Calculated properties

MgIn2O4 in P4122, (210) surface, ending in half a plane of Mg2O4 over MgIn3O4
functional: r2SCAN
outward shift δz of outer Mg atoms with respect to mid-slab: -0.20 Å

Al1 Cu1 (20-1) surface in C2/m, Al termination above Cu
functional: r2SCAN
outward shift δz of outer Al atoms with respect to mid-slab: -0.36 Å

β-ZrSi (001) surface, ZrSi termination above ZrSi
functional: r2SCAN
outward shift δz of outer Zr atoms with respect to mid-slab: -0.14 Å
outward shift δz of outer Si atoms with respect to mid-slab: 0.07 Å

BaCoF5 in P212121, (110) surface, ending in half a plane of F over F, F, 2 F and BaCoF2
functional: r2SCAN+U
outward shift δz of outer F atoms with respect to mid-slab: -0.24 Å

Ag3 O4 V1 (31-2) surface in C2/c, O termination above 2 O
functional: r2SCAN
outward shift δz of outer O atoms with respect to mid-slab: -0.83 Å

KAsF6 in R-3m, (10-11) surface, ending in half a plane of K over 2 F
functional: r2SCAN
outward shift δz of outer K atoms with respect to mid-slab: -0.48 Å

As4 Si2 Sr3 (001) surface in C2/c, Si termination above As
functional: r2SCAN+rVV10
outward shift δz of outer Si atoms with respect to mid-slab: -0.53 Å

Mg2Si2As3P in C2, (30-1) surface, ending in As over Mg2Si2AsP
functional: r2SCAN
outward shift δz of outer As atoms with respect to mid-slab: 0.30 Å

Ba3 Fe1 Ir2 O9 (10-10) surface in P6$_3$/mmc, a half-occupied layer of Ba$_2$Fe$_2$ termination above O
functional: r2SCAN
outward shift δz of outer Ba atoms with respect to mid-slab: -0.12 Å
outward shift δz of outer Fe atoms with respect to mid-slab: -0.64 Å

BaCu2P4 in Fddd, (001) surface, ending in half a plane of Ba over 2 P
functional: r2SCAN
outward shift δz of outer Ba atoms with respect to mid-slab: -0.41 Å

Ag1 In5 Te8 (103) surface in P-42m, a half-occupied layer of AgIn termination above 2 Te
functional: r2SCAN+rVV10
outward shift δz of outer Ag atoms with respect to mid-slab: -1.06 Å
outward shift δz of outer In atoms with respect to mid-slab: -0.59 Å

double perovskite Sr$_2$GdRuO$_6$ (10-1) surface, O termination above O and O
functional: r2SCAN
outward shift δz of outer O atoms with respect to mid-slab: -0.34 Å

Cs2 N12 Zn1 (100) surface in Pca2$_1$, Cs termination above 3 N
functional: r2SCAN
outward shift δz of outer Cs atoms with respect to mid-slab: -0.24 Å

La1 Ni1 Sn2 (010) surface in Cmcm, Sn termination above La
functional: r2SCAN
outward shift δz of outer Sn atoms with respect to mid-slab: -0.08 Å

B2 Mg1 O5 Sr1 (100) surface in P2$_1$/c, O termination above O and MgB
functional: r2SCAN
outward shift δz of outer O atoms with respect to mid-slab: 0.04 Å

Cs1 F1 O7 P2 Si1 (10-1) surface in P2$_1$, F termination above Si, O and CsO$_2$
functional: r2SCAN
outward shift δz of outer F atoms with respect to mid-slab: 0.14 Å

rock-salt VN in Fm-3m, (311) surface, ending in half a plane of N over V
functional: r2SCAN
outward shift δz of outer N atoms with respect to mid-slab: -0.17 Å

Pd2 Zr1 (001) surface in I4/mmm, Pd termination above Zr
functional: r2SCAN
outward shift δz of outer Pd atoms with respect to mid-slab: -0.03 Å

C12H8FeN10 in C2/m, (001) surface, ending in H over N
functional: r2SCAN+rVV10
outward shift δz of outer H atoms with respect to mid-slab: -0.06 Å

double perovskite Sr$_2$NiWO$_6$ (101) surface in I4/m, a half-occupied layer of Ni termination above O
functional: r2SCAN+U
outward shift δz of outer Ni atoms with respect to mid-slab: -0.51 Å

Ba3OS2 in P-3m1, (10-12) surface, ending in Ba over S
functional: r2SCAN+rVV10
outward shift δz of outer Ba atoms with respect to mid-slab: -0.15 Å

Au1 Li2 Sn2 (101) surface in I4$_1$/amd, Sn termination above Li
functional: r2SCAN
outward shift δz of outer Sn atoms with respect to mid-slab: -1.19 Å

Sn1 V3 (001) surface in Cmcm, Sn1 V3 termination above Sn1 V3
functional: r2SCAN
outward shift δz of outer V atoms with respect to mid-slab: -0.08 Å
outward shift δz of outer Sn atoms with respect to mid-slab: 0.24 Å

Ba1 Sr1 Zn3 (010) surface in Cmcm, Ba termination above Zn
functional: r2SCAN+rVV10
outward shift δz of outer Ba atoms with respect to mid-slab: 0.05 Å